- S4VW, two-dimensional structure, +2.4% in-plane biaxial strain: r2SCAN meta-GGA softest optical mode frequency at q = 0 (negative if unstable) 146.4 cm^-1
- NbSi (Cmmm): MACE-MPA-0 (machine-learned potential) softest optical mode frequency at q = 0 (negative if unstable) -101.5 cm^-1
- Co3Mn (C2/m): PET-OMat-S (machine-learned potential) softest optical mode frequency at q = 0 (negative if unstable) 129.3 cm^-1
- Sc2CN (P4/mmm): PET-MAD-S 1.6 (machine-learned potential) softest optical mode frequency at q = 0 (negative if unstable) 241.7 cm^-1
- HgSeTeZn (R3m), uniaxial [11-20] strain of +2%: GGA-PBE softest optical mode frequency at q = 0 (negative if unstable) 29.49 cm^-1
- B2 CuZr, biaxial ε∥ = +1.5%, (111) plane: PET-OMat-S (machine-learned potential) softest optical mode frequency at q = 0 (negative if unstable) 144.0 cm^-1
- Al2Cu (P-3m1), +2% biaxial strain in the (0001) plane: DFT-LDA softest optical mode frequency at q = 0 (negative if unstable) 165.6 cm^-1
- BMg2 (P42/mnm): PET-MAD-S 1.6 (machine-learned potential) softest optical mode frequency at q = 0 (negative if unstable) 36.49 cm^-1
- C5PbSi4 (P3m1): PET-OMAD-S (machine-learned potential) softest optical mode frequency at q = 0 (negative if unstable) 74.87 cm^-1
- Al2Ni (P-3m1): SevenNet-0 (machine-learned potential) softest optical mode frequency at q = 0 (negative if unstable) 170.7 cm^-1
- hcp Cu, biaxial ε∥ = +1%, (11-20) plane: MEAM (force field) softest optical mode frequency at q = 0 (negative if unstable) 103.8 cm^-1
- CdS2Zn (R3m): PBEsol+D3 softest optical mode frequency at q = 0 (negative if unstable) 53.16 cm^-1